Within r2SCAN on r2SCAN+rVV10 geometries, a surface Ge atom (bonded to H and 3 Ge; level with the surface's top heavy atom; one of 8 alike) of dimerized Ge(100) (2×1) with a monolayer of H, one on each dimer atom is found to have a Bader charge of Ge (ground state) of 0.30 e and a Bader charge of Ge (with the core hole, counting its charge) of 0.00 e.